DFT results

We ran r2SCAN on O at the Σ13 (431) symmetric tilt boundary with a [-111] tilt axis in bcc molybdenum (at interstitial sites, 3.95 atoms nm⁻² of solute) and found that its nearest-neighbour O–Mo spacing (minimum) is 2.07 angstrom, its Bader-analysis charge state of the oxygen solute (negative = electrons gained) is -1.21 e and its GB expansion along the plane normal, referenced to the clean GB is 0.16 angstrom.